First-principles data

(010)-oriented In2PSb surface (space group P21/m), 8.3 Å thick layer by BEEF-vdW (remark: doubtful: it includes the strain energy of another functional's geometry) → surface formation energy 0.4 J m⁻²
(11-20)-oriented Hg3Zn2Te5 surface (space group R3m), 6.7 Å thick layer by N12 (remark: doubtful: it includes the strain energy of another functional's geometry) → surface formation energy 0.1 J m⁻²
(110)-oriented Hf4VN4 surface (space group I4/m), 4.9 Å thick layer by PBEsol → surface formation energy 3.0 J m⁻²
Zr8Au (space group I4/mmm), (001) surface, 8.4 Å film by mBEEF (remark: doubtful: it includes the strain energy of another functional's geometry) → surface formation energy 1.4 J m⁻²